TiPtNi2Si4 (space group Pm, monoclinic) by DFT-PBEsol (remark: doubtful: it includes the strain energy of another functional's geometry) -> formation energy -0.49 eV/atom
FeCoCr4O8 (space group Imm2, orthorhombic) by PBE+U -> formation energy -2.15 eV/atom
Ca3BPO3 (space group P63/mmc) by DFT-PBEsol -> formation energy -2.42 eV/atom
InHgAsS3 (space group Cc) by PW91 (remark: doubtful: it includes the strain energy of another functional's geometry) -> formation energy -0.16 eV/atom
LiMnAs (space group P4/nmm, tetragonal) by DFT-PBEsol -> formation energy -0.37 eV/atom
KLaHf2O6 (space group P4/mmm, tetragonal) by DFT-r2SCAN -> formation energy -3.54 eV/atom
TaV2MoO6 (space group R3, rhombohedral) by DFT-PBEsol (remark: doubtful: it includes the strain energy of another functional's geometry) -> formation energy -2.20 eV/atom
ordered Mg0.25Zn0.75S (space group Pmn21, orthorhombic) by DFT-PBEsol -> formation energy -0.96 eV/atom